Computed values

Compound; Symmetry; System; Method; Remark; Number of unpaired electrons (q = +5); Number of unpaired electrons (q = +4); Number of unpaired electrons (q = +3); Number of unpaired electrons (q = +2); Number of unpaired electrons (q = +1); Number of unpaired electrons (q = -3)
ilmenite-type CuVO3; R-3, #148; vanadium self-interstitial; r²SCAN with HSE06 band edges; further charges may be stable; 0.00; 1; 2; 3; 4; 4